With HSE06, we obtain for the (10-10) facet of Nb2PtAl3 intermetallic [P6_3/mmc] (13.5 Å film) (remark: doubtful: it includes the strain energy of another functional's geometry) an E_surf of 2.10 J/m^2. Calculations on Pt2Ni5Ga2 intermetallic [C2/m] with PET-OMat-S (machine-learned potential) yield a shear modulus (VRH average) of 51.13 GPa, a polycrystalline Young's modulus (Hill) of 140.6 GPa, an isotropic Poisson ratio (VRH) of 0.375, a polycrystalline longitudinal sound velocity of 4.610 km/s, a S-wave velocity of the polycrystalline material of 2.059 km/s and a Θ_D (elastic) of 297.3 K. Calculations on TaNbPd6 intermetallic [P-6m2] with HSE06 yield an atomic volume of 15.2 Å3/atom. With HSE06, we obtain for Sr2UCoO6 (strontium uranium cobalt oxide) [Fm-3m] an atomic volume of 13.7 Å3/atom. With LDA, we obtain for Ti2CAs (11-20) [R-3m] (6.3 Å film) an electronic density of states near the Fermi level (within about 0.2 eV) of 0.505 states/eV per atom. Calculations on the (101) facet of NbNi intermetallic [P4/mmm] (13.2 Å film) with r²SCAN+rVV10 yield an E_vac − E_F of 4.75 eV. With r²SCAN+rVV10, we obtain for the (110) facet of NiSn6Bi intermetallic [C2/m] (10.3 Å film) an electronic density of states near the Fermi level (within about 0.2 eV) of 0.437 states/eV per atom. Calculations on copper-site rhenium (site 2 of 2) in kesterite-type Cu2ZnGeTe4 (1 in 8) with PBEsol yield a theoretical E_LUMO − E_HOMO of 0.000 eV.